{"formula": "ZnAl2Te4", "sg": "I-4", "case": "N on Te's site", "xc": "r2SCAN+rVV10 with HSE06 band edges", "remark": "further charges may be stable", "unpaired electrons (charge 0)": 1, "unpaired electrons (charge -1)": 0.00}
{"formula": "AuGeAs", "sg": "C2", "case": "germanium vacancy defect (VGe)", "xc": "r2SCAN with HSE06 band edges", "remark": "further charges may be stable", "unpaired electrons (charge 0)": 0.00, "unpaired electrons (charge -1)": 1}